With r2SCAN, we obtain for a (0 1 0) slab of Ca2Y2O5 (Cmce, orthorhombic) a γ_surf of 1.24 J m⁻².

Calculations on a (1 1 1) slab of HfMnCo4 (F-43m, cubic) with r2SCAN yield a γ_surf of 2.58 J m⁻².

With r2SCAN, we obtain for a (3 1 0) slab of In3AlSb4 (P-43m, cubic) a γ_surf of 0.59 J m⁻².

With r2SCAN+U, we obtain for the (101) surface of NiSb2O6 (P42/mnm) a γ_surf of 1.59 J m⁻².

Calculations on a (1 1 0) slab of cubic antiperovskite Ca3SbN with r2SCAN+rVV10 (remark: may be polar) yield a γ_surf of 1.83 J m⁻².

Calculations on the (20-21) surface of ScHfN2 (P63/mmc) with r2SCAN yield a γ_surf of 2.01 J m⁻².

Calculations on a (1 3 -2) slab of Sc5Al3 (C2/m, monoclinic) with r2SCAN yield a γ_surf of 1.32 J m⁻².

Calculations on the (110) surface of Li5MgIn2 (I4/mmm) with r2SCAN yield a γ_surf of 0.68 J m⁻².

With r2SCAN, we obtain for a (0 0 1) slab of ZnIn2GeN4 (I-42m, tetragonal) (remark: may be polar) a γ_surf of 2.26 J m⁻².

With r2SCAN, we obtain for a (1 1 1) slab of Cs2InAlF6 (Fm-3m, cubic) a γ_surf of 0.17 J m⁻².

With r2SCAN, we obtain for a (2 0 1) slab of Ca2SiSe4 (Pnma, orthorhombic) a γ_surf of 0.51 J m⁻².

Calculations on a (1 0 0) slab of Hg4BeSe5 (I-4, tetragonal) with r2SCAN+rVV10 yield a γ_surf of 0.33 J m⁻².

Calculations on a (0 1 0) slab of Sc2GeP (Cmcm, orthorhombic) with r2SCAN yield a γ_surf of 1.04 J m⁻².

With r2SCAN, we obtain for a (1 1 0) slab of B2 ZrZn a γ_surf of 1.86 J m⁻².

With r2SCAN+rVV10, we obtain for a (0 1 1) slab of Cu2SiSeS2 (Imm2, orthorhombic) (remark: may be polar) a γ_surf of 0.59 J m⁻².

With r2SCAN, we obtain for a (1 0 1) slab of Na2MnCl4 (Pbam, orthorhombic) a γ_surf of 0.25 J m⁻².

Calculations on a (0 1 0) slab of LiBiSiO4 (Pnma, orthorhombic) with r2SCAN (remark: may be polar) yield a γ_surf of 0.88 J m⁻².

With r2SCAN+rVV10, we obtain for the (104) surface of Mg4ZnIn3 (P4/mmm) a γ_surf of 0.68 J m⁻².

With r2SCAN, we obtain for a (10-10) slab of w-AlN a γ_surf of 2.42 J m⁻².

Calculations on the (131) surface of Hf3Ni2Si3 (Cmcm) (no spin) with r2SCAN yield a γ_surf of 2.12 J m⁻².

With r2SCAN, we obtain for a (1 1 2) slab of NbPd6Au (P4/mmm, tetragonal) a γ_surf of 1.64 J m⁻².

With r2SCAN+rVV10, we obtain for a (12-32) slab of Tl3AsS3 (R3m, rhombohedral) a γ_surf of 0.35 J m⁻².

With r2SCAN, we obtain for a (2 0 1) slab of Y2Cu2In (P4/mbm, tetragonal) a γ_surf of 1.14 J m⁻².

Calculations on a (1 2 1) slab of CaSn2O4 (Imma, orthorhombic) with r2SCAN yield a γ_surf of 0.73 J m⁻².

With r2SCAN+rVV10, we obtain for the (001) surface of RbSm(CO3)2 (C2/c) a γ_surf of 0.50 J m⁻².

Calculations on a (0 1 0) slab of SrBiO2I (Cmcm, orthorhombic) with r2SCAN+rVV10 yield a γ_surf of 0.39 J m⁻².

Calculations on a (01-12) slab of Al2(CN2)3 (R-3c, rhombohedral) with r2SCAN yield a γ_surf of 0.54 J m⁻².

Calculations on the (010) surface of Ga4Sb2O9 (Pbam) with r2SCAN yield a γ_surf of 0.65 J m⁻².

With r2SCAN, we obtain for a (2 1 1) slab of BeRh2O4 (Pnma, orthorhombic) (remark: may be polar) a γ_surf of 2.10 J m⁻².

Calculations on the (100) surface of PdPt8 (I4/mmm) with r2SCAN yield a γ_surf of 1.90 J m⁻².

With r2SCAN+rVV10, we obtain for a (0 1 0) slab of Li2In2GeS6 (Cc, monoclinic) a γ_surf of 0.53 J m⁻².

With r2SCAN, we obtain for a (1 0 5) slab of Cu2MgSiS4 (I-42m, tetragonal) a γ_surf of 0.59 J m⁻².